Simulation summary

## a free-standing (001) film of 12 cation layers cut from polar orthorhombic (Pca21) ZrO2, polar axis c, with 2 H2O taken up on each face and 1 × (H⁺ taken off on the positive face and H⁺ added on the negative face) per 27 Å² cell
LDA on r2SCAN+rVV10 geometries results
remark: not checked against measurements; rough, as the bare film leaves this phase
H₂O uptake energy per cell with respect to the clean slab (negative values favor uptake): -8.382 eV

## substrate-free Hf₀.₅Zr₀.₅O₂ film with a thickness of 6 cation layers, cut parallel to the (100) plane of the polar Pca21 crystal, polar axis [001], Hf planes alternating with Zr planes, O → 2 F substitution at a coverage of 1 per 26 Å² on each surface
HSE06 on r2SCAN+rVV10 geometries results
remark: not checked against measurements; the bare film is only metastable
substitution energy per O replaced with 2 F, relative to the clean slab, with HF as reactant and H₂O as by-product (negative if exothermic): -2.422 eV
change in ionization potential relative to the bare film (from the bulk VBM, averaged over both surfaces): 0.38 eV